Computed values

With DFT (LDA), we obtain for LiSr$_{2}$NTe in P4/mmm, tetragonal a formation energy of -1.1 eV per atom. With DFT-PBEsol, we obtain for CsYSnCl$_{6}$ in P312, trigonal (biaxially strained by -1.5% in the (0001) plane) a calculated smallest direct gap of 3.934 eV.